Simulation summary

r2SCAN+U predicts that the (001) surface of MnPO4·H2O [C2/c, #15] (top layer half a plane of Mn, then O, from the bulk band edges) has an electron affinity of 5.3 eV.
hybrid DFT (HSE06) predicts that the (10-11) surface of Ba4O6Rh [R-3c, #167] (top layer half a plane of Ba, then O, from the bulk band edges) (remark: The ionisation energy lies outside the usual range, so it may be wrong) has an electron affinity of 1.0 eV.
hybrid DFT (HSE06) predicts that the (001) surface of ordered BaSe0.8S0.2 [Immm, #71] (top layer half a plane of BaSe, then BaSe and BaS, from the bulk band edges) has an electron affinity of 2.1 eV.
r2SCAN+rVV10 gives the (11-1) surface of C8H8Br2CoN2S2 [C2/c] (ending in H over H and C, from the bulk band edges) an electron affinity of 4.3 eV.
DFT (r2SCAN) predicts that the (100) surface of Ge2Lu2O7 [P41212, #92] (top layer O, then O, O and LuGeO, from the bulk band edges) has an electron affinity of 4.3 eV.
hybrid DFT (HSE06) predicts that the (001) surface of Na3(HSO4)(SO4) [P21/c] (ending in O over Na (out of NaO), O (out of NaO) and SO, from the bulk band edges) has an electron affinity of 0.3 eV.
hybrid DFT (HSE06) predicts that the (11-20) surface of Sm3MnAlS7 [P63] (ending in half a plane of S over S (out of SmS2), Sm, SmS (out of SmS2), half a plane of S and Sm, from the bulk band edges) (remark: 4f levels left out) has an electron affinity of 3.7 eV.
hybrid DFT (HSE06) gives the (101) surface of Y4Si2O7S3 [I41/amd] (ending in half a plane of S over Si, from the bulk band edges) an electron affinity of 2.6 eV.
r2SCAN+U predicts that the (010) surface of LuMoO4 [C2/c, #15] (top layer 2 O, then Lu, from the bulk band edges) has an electron affinity of 4.9 eV.
hybrid DFT (HSE06) predicts that the (111) surface of Ag2CuF4 [Cmmm] (ending in half a plane of Ag over F, from the bulk band edges) has an electron affinity of 4.6 eV.
hybrid DFT (HSE06) gives the (100) surface of half-Heusler ScPdSb [F-43m] (ending in ScSb over Pd, from the bulk band edges) an electron affinity of 3.3 eV.
DFT (r2SCAN) gives the (010) surface of CoPSe [Pbca, #61] (top layer Se, then CoP, from the bulk band edges) an electron affinity of 4.7 eV.
hybrid DFT (HSE06) gives the (10-1) surface of C17H9Cl2NO3Pb [P-1, #2] (top layer HCl (out of C2OH2Cl), then H (out of CH2), CH (out of CH2), C2OH (out of C2OH2Cl) and C, from the bulk band edges) an electron affinity of 4.3 eV.
DFT (r2SCAN) predicts that the (100) surface of orthorhombic SiSr2 (top layer Sr, then Sr, from the bulk band edges) has an electron affinity of 1.6 eV.
DFT (r2SCAN) gives the (001) surface of BaZn2P2 [I4/mmm] (ending in half a plane of Ba over P, from the bulk band edges) (remark: The ionisation energy lies outside the usual range, so it may be wrong) an electron affinity of 1.0 eV.
DFT (r2SCAN) gives the (111) surface of Ba2O10P2U [P-1, #2] (top layer 2 O, then 4 O, from the bulk band edges) an electron affinity of 4.6 eV.
hybrid DFT (HSE06) predicts that the (100) surface of MgTiIrAl [F-43m] (ending in half a plane of TiAl over MgIr, from the bulk band edges) has an electron affinity of 2.3 eV.
DFT (r2SCAN) predicts that the (10-14) surface of 15R-SZn (top layer Zn, then S, from the bulk band edges) has an electron affinity of 3.4 eV. Experiment gives SZn (phase not stated) an electron affinity of 3.8 eV.
hybrid DFT (HSE06) predicts that the (011) surface of BCuSSe [I212121, #24] (top layer S, then B, from the bulk band edges) has an electron affinity of 3.5 eV.
hybrid DFT (HSE06) gives the (001) surface of MgSe2O5 [Pbcn] (ending in Se over O, from the bulk band edges) an electron affinity of 2.0 eV.
DFT (r2SCAN) gives the (100) surface of B2CaO8Si2 [P-1, #2] (top layer O, then SiO, from the bulk band edges) an electron affinity of 1.4 eV.
hybrid DFT (HSE06) predicts that the (001) surface of Sb2O(SO4)2 [P41212] (ending in O over SbO, from the bulk band edges) has an electron affinity of 2.1 eV.
hybrid DFT (HSE06) gives the (1-10) surface of Rb2UO2Cl4·2H2O [P-1] (ending in O over H, from the bulk band edges) an electron affinity of 3.6 eV.
hybrid DFT (HSE06) predicts that the (11-20) surface of BaFNSr [R3m, #160] (top layer BaFNSr, then BaFNSr, from the bulk band edges) has an electron affinity of -0.4 eV.
DFT (r2SCAN) gives the (010) surface of AgBO2 [Cc, #9] (top layer Ag, then O, from the bulk band edges) an electron affinity of 3.3 eV.
hybrid DFT (HSE06) predicts that the (100) surface of N4Na2O12Pd [P21/c, #14] (top layer O, then O and N, from the bulk band edges) has an electron affinity of 3.6 eV.